- reaction Al(CH3CH(CH2)CH3)(Me-amd)* → Al(Me-amd)* + CH3CH(CH2)CH3* on Al/Cu-terminated η2-CuAl(001) (axes b < c < a), Me-amd: N,N'-dimethylacetamidinate: RPBE//rev-vdW-DF2 (remark: this method puts whole depositions too far uphill) energy of reaction with all species adsorbed separately 0.73 eV
- amorphous phase of SrTiO3, reaction Sr-O + NH3 → Sr-NH2 + H-O of one molecule with one Sr-O bond, at one 2.5 Å bond picked as typical, with the attacked Sr bonded to 8 O, and the leaving O to 1 Ti and 3 Sr at angles of 94°, 106° and 114° to the bond: r2SCAN on r2SCAN+rVV10 geometries (remark: the same calculation in r2SCAN+rVV10 missed its lab check on reaction energies; a learned potential made the glass; other bonds change too; the search is unsure in glasses with a metal) energy change on reaction, starting from the free gas and the gas-free glass (negative when favoured) 1.69 eV
- the reaction CH3CH2CH2CH3* → CH3CH2CH2CH2* + H* on Rh(100): RPBE//rev-vdW-DF2 (remark: not checked against measurements) energy of reaction with all species adsorbed separately 0.29 eV
- loss of one H atom from adsorbed SiH2N(CH3)2 to the Si/Ti-terminated Ti5Si3(0001) surface, leaving SiHN(CH3)2* and H*: rev-vdW-DF2 (remark: not checked against measurements; the program warned about an electronic state) energy of reaction with all species adsorbed separately -0.75 eV
- F/Ge(111) at a coverage of one F on every top-layer Ge atom, etch step (*Ge)2GeF2 + H(g) → (*Ge)GeHF2 + *Ge• (H• breaking the Ge-Ge back bond; once the site has reacted with 1 F2), 1.25 nm² cell: HSE06-D3(BJ)//r2SCAN+rVV10 with a ωB97M-V cluster correction (remark: not checked against measurements; an adsorbed atom starts beneath the surface) ΔE_rxn from isolated reactants to product -1.40 eV
- dissociation of adsorbed CH3CH2I into adsorbed CH3CHI and H on Ir(111) with 1.9 preadsorbed Cp ligands per nm², 1.61 nm² cell: rev-vdW-DF2 (remark: not checked against measurements; the layer has a lower arrangement that the search missed) energy of reaction with all species adsorbed separately -0.17 eV
- reaction SiCH3* + H* → CH4* + Si* on Si-terminated tetragonal MoSi2(112) precovered with 14.5 O per nm², 1.24 nm² cell: rev-vdW-DF2 (remark: not checked against measurements; the surface itself rearranges; the layer rearranges into a higher form than its reference, and a lower one may exist; the layer has a lower arrangement that the search missed; may include a further rebuilding of the surface) energy of reaction with all species adsorbed separately 0.12 eV
- the reaction Mo(NH3)Br* → MoBr* + NH3* on Mo/N-terminated β-Mo2N(001): rev-vdW-DF2 (remark: this method puts whole depositions too far uphill; the program warned about an electronic state) energy of reaction with all species adsorbed separately -0.02 eV
- SiF4* → SiF3* + F* elementary reaction on Si-terminated IrSi ((011) facet, axes b < a < c) with an Cl precoverage of 5.1 per nm², 1.57 nm² cell: optB88-vdW//rev-vdW-DF2 (remark: not checked against measurements) energy of reaction with all species adsorbed separately 0.12 eV
- reaction Al(CH3CH(CH2)CH3)2(Me-amd)* → Al(CH3CH(CH2)CH3)(Me-amd)* + CH3CH(CH2)CH3* on Al-terminated Ni2Al3(10-11), Me-amd: N,N'-dimethylacetamidinate: r2SCAN+rVV10//rev-vdW-DF2 (remark: this method puts whole depositions too far uphill) energy of reaction with all species adsorbed separately -1.02 eV
- hydroxylated (-111) surface of monoclinic HfO2, bearing 2.3 terminal and 2.3 bridging OH groups per square nanometre, reaction O-Hf(NMe2)3* + O3 → O-Hf(NMe2)2(NMeCH2-OOOH)* (oxidant's insertion; following O-H* + Hf(NMe2)4 → O-Hf(NMe2)3* + HNMe2; the grafted Hf is bonded to two O of the surface), 1.31 nm² cell: HSE06-D3(BJ)//r2SCAN+rVV10 (remark: not checked against measurements) reaction energy at the most stable site found, from separated reactants to product -2.79 eV
- otherwise clean GaAs(111)B-2×2, reaction C(CH3)3* → H* + CH2C(CH3)2(g) (β-hydride elimination; the group's β H atom goes to the As atom that bore the alkyl) at two atoms of one trimer (As-C(CH3)3 and bare As), 1.66 nm² cell: HSE06-D3(BJ)//r2SCAN+rVV10 (remark: not checked against measurements; other bonds change too; the initial surface has a lower form) net reaction energy to the desorbed, separated products 1.03 eV, energy change of reaction up to the adsorbed products 0.60 eV
- Si0.5Ge0.5(100)-(2×1) with its dimer atoms each bearing one H, etch step H(g) → H (on its neighbour Si), with the surface's Ge-Si parted (the first reaction of H• near the Ge-Si back bond of (*Si)2(*SiH)GeH), near the site: one Si atom starts bonded to Si at 2.35, Ge at 2.38, Ge at 2.40, Ge at 2.41 Å, 1.22 nm² cell: RPBE//r2SCAN+rVV10 (remark: not checked against measurements; its electronic state is in doubt; one random arrangement of the alloy) reaction energy referenced to the separated reactants -1.11 eV
- amorphous phase of Hf2Si2O5N2, reaction Hf-N + H2 → Hf-H + H-N of one molecule with one Hf-N bond, at one 2.46 Å bond picked as typical, with the attacked Hf bonded to 5 O and 3 N, and the leaving N to 1 Si and 3 Hf at angles of 94°, 94° and 127° to the bond: r2SCAN on r2SCAN+rVV10 geometries (remark: the same calculation in r2SCAN+rVV10 missed its lab check on reaction energies; a learned potential made the glass; other bonds change too; the search is unsure in glasses with a metal) energy change on reaction, starting from the free gas and the gas-free glass (negative when favoured) 1.34 eV
- the reaction Hf(NH3)I2* → Hf(NH3)I* + I* on Hf/N-terminated HfN(100): rev-vdW-DF2 (remark: this method puts whole depositions too far uphill) energy of reaction with all species adsorbed separately 0.50 eV
- amorphous phase of HfSiO4, reaction Hf-O + CH3OH → Hf-OCH3 + H-O of one molecule with one Hf-O bond, at one 2.19 Å bond picked as typical, with the attacked Hf bonded to 7 O, and the leaving O to 1 Si and 2 Hf at angles of 87° and 136° to the bond: r2SCAN+rVV10 (remark: this method missed its lab check on reaction energies; a learned potential made the glass; other bonds change too; the search is unsure in glasses with a metal; the attacked bond doesn't fully break) energy change on reaction, starting from the free gas and the gas-free glass (negative when favoured) 0.17 eV
- pristine Co(0001) surface, reaction F* + SiF3* → SiF4 (ligand's removal by a reducing agent's fragment; following SiF4 → SiF3* + F*; the grafted Si is bonded to one Co of the surface), 0.84 nm² cell: RPBE//r2SCAN+rVV10 (remark: not checked against measurements) net reaction energy to the desorbed, separated products -0.86 eV, energy change of reaction up to the adsorbed products 0.50 eV
- β-Si3N4(0001) with OH and NH coverages of 6.0 and 6.0 nm⁻², etch step (*N)SiF3 + HF(g) + H2O(g) → *NH + H2O(g) + SiF4(g) (HF breaking the last Si-N back bond, with H2O as the proton's relay; once the site has reacted with 2 HF), 1.50 nm² cell: HSE06-D3(BJ)//r2SCAN+rVV10 with a ωB97M-V cluster correction (remark: not checked against measurements; the reference surface relaxed to a lower form; the surface is metastable, as it has a lower form) net energy change from isolated reactants to isolated products -0.70 eV, ΔE (separated reactants → adsorbed products) -1.55 eV, desorption energy E_des of both gas-phase products 0.85 eV
- H2O* dissociation to OH* + H* on CO/Mo(110) with 12.5 CO species/nm², 1.12 nm² cell: RPBE//rev-vdW-DF2 (remark: not checked against measurements) energy of reaction with all species adsorbed separately -0.75 eV
- splitting of surface-bound Ta(CH3O)5(NH) into surface-bound Ta(CH3O)5 and NH on the nitrogen-terminated (10-11) face of the epsilon phase of TaN: RPBE//rev-vdW-DF2 (remark: this method puts whole depositions too far uphill) energy of reaction with all species adsorbed separately -1.12 eV
- reaction O2* → 2 O* on Al/Cu-terminated θ-CuAl2(101): optB88-vdW//rev-vdW-DF2 (remark: not checked against measurements) energy of reaction with all species adsorbed separately -5.31 eV
- the reaction Si(CH3)2(OC(CH3)(CHC(CH3)(O)))* → acac* + Si(CH3)2* on Cu(111), acac: acetylacetonate: RPBE//rev-vdW-DF2 (remark: not checked against measurements) energy of reaction with all species adsorbed separately 0.64 eV
- the reaction Si2H6* → 2 SiH3* on Si-terminated NbSi2(10-12) precovered with 6.5 Br per nm², 1.53 nm² cell: rev-vdW-DF2 (remark: not checked against measurements; the surface itself rearranges; an adsorbed state may be short-lived) energy of reaction with all species adsorbed separately -0.29 eV
- the reaction CH3CH2C* → CH3CHC* + H* on Al-terminated D023-ZrAl3(110): optB88-vdW//rev-vdW-DF2 (remark: not checked against measurements) energy of reaction with all species adsorbed separately 0.05 eV